Crystal  System  Theory  Remark  Net s spin on the atom (in its PAW sphere) [electrons]  Net p spin on the atom (in its PAW sphere) [electrons]  Net d spin on the atom (in its PAW sphere) [electrons]
low-density amorphous InGaZnO4 (5.53 g/cm³)  In atom (neighbours O at 2.07, 2.15, 2.23, 2.24, 2.25 and 2.34 Å; nearest metal Ga at 3.09 Å; 4.01 Å from the defect) at an O vacancy (charge +1; the missing O was bonded to 2 In and 1 Zn; nearest metals In at 2.1 Å, In at 2.1 Å, Zn at 2.7 Å, Zn at 3.6 Å and Zn at 3.7 Å)  HSE06 on r²SCAN geometries  a learned potential made the glass; it may ionize in a larger cell; this form is never the stable one in HSE06  0.002  -0.001  0.000